Simulation summary

| Crystal | Space group | System | Theory | Remark | Result |
|---|---|---|---|---|---|
| Al(CH$_3$)$_2$I(ads) → Al(CH$_3$)I(ads) + CH$_3$(ads) on Mo(110) | - | - | optB88-vdW//rev-vdW-DF2 | the same calculation in rev-vdW-DF2 missed its lab check; no saddle was found on the path; a reactant or product has no intact minimum; further bonds break past the saddle | highest energy on the proposed pathway, relative to the vapour-phase reactant -0.88 eV |
| alpha-quartz silica | P3$_2$21 | V$_{\mathrm{O}}$–Hf$_{\mathrm{Si}}$ complex, net spin 1 μB at charge +1 and 0 μB at charge 0 | HSE06 | one charge is never the lowest (negative U) | (1+/0) level relative to the valence band maximum 2.54 eV; (1+/0) level's depth below the conduction band minimum 5.29 eV |